Simulation summary

barium vanadium arsenide (Ba₂V₅As₅) (#87)
functional: PBEsol
volume: 21.0 Å³/atom

Be4Mn2B2O11 (Cc)
functional: HSE06
calculated energy band gap: 2.88 eV

Na-Hg-Sn compound Na₂HgSn (#194), (0001) face
functional: r²SCAN+rVV10
surface energy γ: 0.31 J m-2

AsTe (P21/c), (100) surface
functional: r²SCAN+rVV10
valence band maximum below the vacuum level: 4.83 eV

molybdenum gallium silicide (MoGa₂Si) (#123)
functional: r2SCAN
magnetic moment per atom: 0.00 μB per atom

tantalum iron boride (TaFeB) (#189)
functional: r2SCAN
calculated energy band gap: 0.00 eV

La2SnO4 (P31)
functional: r²SCAN+rVV10
calculated energy band gap: 3.30 eV

BeSiN2 (P3m1), (01-11) surface
functional: r2SCAN
remark: may be polar
surface energy γ: 2.36 J m-2

barium silver tantalum oxide (Ba₂AgTaO₅) (#52)
functional: r2SCAN
magnetic moment per atom: 0.00 μB per atom

La₄AsO₂ (#143)
functional: r²SCAN+rVV10
heat of formation: -2.22 eV/atom

Cr2Mn3 (I4/mmm), (100) surface
functional: r²SCAN+rVV10
work function: 3.80 eV

silver copper fluoride (Ag₃CuF₆) (#14)
functional: HSE06
calculated minimum direct band gap: 2.20 eV
density: 5.88 g cm⁻³